Ti9AlGa5 (space group Cm) was studied in N12 (remark: doubtful: it includes the strain energy of another functional's geometry), where its energy relative to the composition-weighted average of Ti3Al2 and Ti3Ga2 in their R-3m forms equals 2.148 meV per atom. Within DFT (PBEsol), the (11-20) surface of Ni2CuAl2 (space group P3m1) (5.9 Å film) is found to have a density of states within about 0.2 eV of the Fermi energy of 0.590 states/eV per atom. Within DFT (PBEsol), the (001) surface of CoPd2 (space group Immm) (12.1 Å film) is found to have a magnetic moment per atom of 0.91 Bohr magnetons per atom. A sheet of ThNI (space group P4/nmm) (1 layer) was studied in MS2, where its calculated E_gap equals 2.95 eV. the (1 0 0) FeSb2O6 surface (space group P4_2/mnm) (d_slab = 9.4 Å) was studied in PET-OMat-S (machine-learned potential), where its surface formation energy equals 1.09 J m-2. Within HSE06 hybrid DFT, the (11-20) RbAlPH surface (space group P6_3mc) (d_slab = 7.9 Å) is found to have a calculated E_gap of 2.53 eV. Barium substituting for calcium (Ba_Ca) in CaYPd4In2 (space group P-6m2) (1/4 substitution) was studied in r2SCAN meta-GGA, where its energy of substitution equals 0.73 eV. Within BEEF-vdW, AcHO2 (space group P2_1/m) is found to have a formation enthalpy of -2.61 eV per atom. Mn4AlGe (space group Pmc2_1) was studied in HSE06 hybrid DFT, where its density of states within about 0.4 eV of the Fermi energy equals 0.392 states/eV per atom, its spin polarisation near the Fermi level equals -35.44 % and its largest single-site spin moment (m_max) equals 3.876 μ_B. Within mBEEF, Au substituting for Ag in Ru6CoAg (space group P4/mmm) (1 in 4) (remark: doubtful: it includes the strain energy of another functional's geometry) is found to have an energy of substitution of -1.03 eV. Within HSE06 hybrid DFT, SnGe3Si2N8 (space group C2/m) is found to have a calculated widest gap in the density of states around E_F of 3.087 eV and a calculated gap between the highest occupied and lowest unoccupied levels of 3.087 eV. Within v2-sregTM, antimony substituting for tellurium (Sb_Te) in HfTiSe3Te (space group P3m1) (1/4 substitution) is found to have a density of states within about 0.4 eV of the Fermi energy of 0.400 states/eV per atom.